Computed values

Within r2SCAN, Li<sub>3</sub>C<sub>20</sub>Cl [Cmmm] is found to have a formation energy of -0.16 eV/atom.
Within r2SCAN+U, with HSE06's ε∞, Gd3CuO6 [P-1] is found to have a static dielectric constant of 17.6.
Within PBEsol, Zr2B2N [R-3m] is found to have an e-ph-limited resistivity at room temperature, minimised over current direction of 10.60 μΩ·cm, a ρ<sub>max</sub>/ρ<sub>min</sub> over crystal directions of 1.19, a phonon-limited electrical resistivity at 77 K from the Ziman formula of 0.74 μΩ·cm, a phonon-limited TCR at room temperature of 0.476 % per K, an electron mean free time in the Drude model at room temperature of 11.9 fs and a PBEsol plasma energy of 5.89 eV.
Within PBEsol, TaRe<sub>2</sub>B [Cmcm] is found to have a bulk modulus B of 343 GPa.
calcite-type aluminium orthoborate [R-3c] (gap: G0W0) was studied in the Bethe-Salpeter equation (on r2SCAN's bands, from G0W0's gap), where its calculated E<sub>opt</sub> (lowest bright exciton, QP gap from G0W0) equals 8.83 eV.
Within r2SCAN, Na<sub>2</sub>YScSe<sub>4</sub>(01-18) surface [R-3m] is found to have an ionisation energy of 5.29 eV.
Within HSE06, SrLaTa<sub>2</sub>O<sub>3</sub>N<sub>3</sub> [Pmc2<sub>1</sub>] is found to have a formation energy of -2.30 eV/atom.
Within r2SCAN, from the optical spectrum, MnPtSb [F-43m] is found to have a plasma frequency of the Drude term of 5.29 eV.
Within r2SCAN, Hf<sub>3</sub>ON<sub>3</sub> [Pm-3m] is found to have a rigidity modulus of 158 GPa and a Young's modulus E of 390 GPa.
Within r2SCAN, TaW<sub>2</sub>Si<sub>6</sub>(100) surface [C222] is found to have an E<sub>surf</sub> of 2.08 J/m².
HfReB<sub>4</sub> [Pbam] was studied in r2SCAN, where its formation energy equals -0.56 eV/atom.
Within HSE06, KGaGeAs2 [R3m] is found to have a calculated lowest direct bandgap of 0.69 eV.
The (010) surface of SnGeSe2 [Pmn21] was studied in r2SCAN+rVV10, where its E<sub>surf</sub> equals 0.27 J/m².
Within r2SCAN, Sr<sub>2</sub>EuMgSi<sub>2</sub>O<sub>8</sub> [P2<sub>1</sub>/c] (remark: the magnetic order is undecided) is found to have a magnetization M of 0.50 μB/atom.
LiCuSb [F-43m] was studied in PBEsol, where its e-ph-limited resistivity at room temperature, minimised over current direction equals 7.71 μΩ·cm, its ρ<sub>max</sub>/ρ<sub>min</sub> over crystal directions equals 1.00, its phonon-limited electrical resistivity at 77 K from the Ziman formula equals 1.21 μΩ·cm, its phonon-limited TCR at room temperature equals 0.368 % per K, its electron mean free time in the Drude model at room temperature equals 14.1 fs and its PBEsol plasma energy equals 6.71 eV.
Bi5Ir2O12 [C2/m] was studied in r2SCAN, where its bulk modulus B equals 121 GPa.
Within r2SCAN0, cubic perovskite strontium metasilicate is found to have a formation energy of -3.04 eV/atom. Measurements on SrSiO3 (C2/c) find a formation enthalpy of -3.219 eV/atom (single crystal, 298 K).
Pt2B [P42/mnm] was studied in r2SCAN, where its reflectance at a wavelength of 58.4 nm from time-dependent density functional theory equals 18.0 %, its reflectance at a wavelength of 30.4 nm from time-dependent density functional theory equals 3.07 %, its TD-DFT optical penetration depth δ<sub>p</sub> at λ = 58.4 nm equals 5.6 nm and its TD-DFT optical penetration depth δ<sub>p</sub> at λ = 30.4 nm equals 9.9 nm.
Within r2SCAN+rVV10, AuIn<sub>3</sub>Te<sub>5</sub> [R3] (temperature: 300) is found to have a lattice contribution to the thermal conductivity at room temperature, maximized over direction (Boltzmann equation, r2SCAN functional) of 0.32 W m⁻¹ K⁻¹, a mean κ<sub>lat</sub> at room temperature with no phonon–isotope scattering (r2SCAN phonon BTE) of 0.31 W m⁻¹ K⁻¹, a 4ph scattering rate Γ<sub>4ph</sub> normalised by the total rate for heat-carrying modes at room temperature (BTE with r2SCAN force constants) of 14.6 %, a thermal-conductivity-weighted median phonon mean free path at room temperature from r2SCAN BTE calculations of 38.3 nm, a lattice thermal conductivity along the a axis at room temperature from the Boltzmann transport equation with r2SCAN of 0.31 W m⁻¹ K⁻¹ and a κ<sub>L</sub> along b at room temperature (r2SCAN, phonon BTE) of 0.31 W m⁻¹ K⁻¹.
Cu<sub>2</sub>ZnGaAlSe<sub>5</sub> [P1] (start: r²SCAN) was studied in G0W0@r2SCAN, where its minimum direct G0W0 band gap (r2SCAN starting point) equals 1.38 eV and its minimum direct gap minus fundamental gap from G0W0 on top of r2SCAN equals 0.00 eV.
The (01-12) surface of Re3C [R-3c] was studied in r2SCAN, where its E<sub>surf</sub> equals 2.84 J/m².
LaBiAl<sub>2</sub>Mo<sub>2</sub>O<sub>12</sub> [Pc] was studied in r2SCAN+U (remark: with spin-orbit coupling), where its energy relative to the most stable decomposition products equals 51 meV atom⁻¹.
Within Meep, on r2SCAN+rVV10 with the gap of G0W0@r2SCAN, La2O2Te [I4/mmm] (gap: G0W0, wavelength: 193, period: 100, width: 30, height: 150) is found to have an extinction ratio of the wire grid at 193 nm of 29.5 dB and a WGP transmittance at 193 nm of 27 %.
LuCuO3 [Pnma] was studied in AMSET without the carriers' screening of phonons (r2SCAN's bands fitted to HSE06's, with spin-orbit coupling), where its polar optical phonon (POP) fraction of intrinsic hole scattering at 600 K equals 89 %, its p-type power factor anisotropy at 600 K (AMSET, best-axis peak over worst-axis value at the same doping) equals 2.6, its doping-optimised p-type AMSET power factor along the most favourable axis at 600 K equals 5.9 μW/(cm K²), its p-type conductivity at p = 10¹⁹ cm⁻³ and 600 K (AMSET) equals 1 S/cm and its hole mobility at p = 10¹⁹ cm⁻³ and 600 K (AMSET) equals 1 cm²/(V s).
Within HSE06, Tl<sub>2</sub>PdSe<sub>2</sub> [Pm-3m] is found to have a V/N of 28.2 A^3/atom.
CuBe<sub>2</sub>BSe<sub>4</sub> [I-42m] was studied in HSE06, where its calculated bandgap equals 3.03 eV.
wurtzite-derived Zn<sub>2</sub>PN<sub>3</sub> was studied in r2SCAN, where its magnetization M equals 0.00 μB/atom.
Within r2SCAN, Y<sub>4</sub>Mg<sub>3</sub>In<sub>14</sub>Sn<sub>3</sub>N<sub>24</sub> [Cm] is found to have a magnetization M of 0.00 μB/atom.
Within Boltzmann equation in r2SCAN+rVV10, K<sub>2</sub>Na<sub>2</sub>Sn<sub>2</sub>Sb<sub>2</sub>IBr [R3m] (temperature: 300) is found to have an average κ<sub>L</sub> at room temperature (BTE, r2SCAN) of 1.02 W m⁻¹ K⁻¹, a r2SCAN BTE phonon thermal conductivity κ<sub>ph</sub> in the direction of poorest heat conduction at room temperature of 0.66 W m⁻¹ K⁻¹, a r2SCAN Boltzmann-transport lattice thermal conductivity anisotropy (highest/lowest direction) at room temperature of 1.81, a mean relative phonon linewidth at room temperature (BTE, r2SCAN) of 4.31 % and an off-diagonal fraction κ<sub>OD</sub>/κ<sub>L</sub> at room temperature (BTE, r2SCAN) of 12.90 %.
Sm7ScMo6O30 [R-3] was studied in r2SCAN+U (remark: 4f moments left out), where its magnetization M equals 0.00 μB/atom.
Ca2SnGeTe4 [Pm] was studied in r2SCAN+rVV10, where its magnetization M equals 0.00 μB/atom.
Ag2GeTe3 [Cc] was studied in r2SCAN+rVV10, where its rigidity modulus equals 12 GPa and its Young's modulus E equals 32 GPa.